{"formula": "AlIn3N2As2", "sg": "Pm, no. 6", "xc": "GGA-PBEsol", "density [g/cm3]": 6.034, "avg. NN distance rNN [Å]": 2.186, "cell length a [Å]": 5.172, "lattice parameter b [Å]": 3.652, "c-axis length [Å]": 8.004, "β (conventional cell) [deg]": 91.26}
{"formula": "SiC", "sg": "P-6m2, no. 187", "case": "initially WC-type", "xc": "rev-vdW-DF2", "density [g/cm3]": 3.645, "avg. NN distance rNN [Å]": 2.095, "cell length a [Å]": 2.860, "c-axis length [Å]": 2.579, "smallest separation between any silicon atom and another atom [Å]": 2.095, "observed": "SiC (alpha, wurtzite, P63mc): density = 3.21 g/cm³ (300 K)"}
{"formula": "ordered Hf0.25Zr0.75C", "sg": "C2/m, no. 12", "xc": "r²SCAN", "density [g/cm3]": 8.036, "avg. NN distance rNN [Å]": 2.337, "cell length a [Å]": 11.01, "lattice parameter b [Å]": 3.319, "c-axis length [Å]": 5.748, "β (conventional cell) [deg]": 100.0}
{"formula": "SnHfS2Se2", "sg": "P2/m", "xc": "PBE+D3(BJ)", "density [g/cm3]": 6.080, "avg. NN distance rNN [Å]": 2.603, "cell length a [Å]": 5.949, "lattice parameter b [Å]": 3.693, "c-axis length [Å]": 6.456, "β (conventional cell) [deg]": 91.60}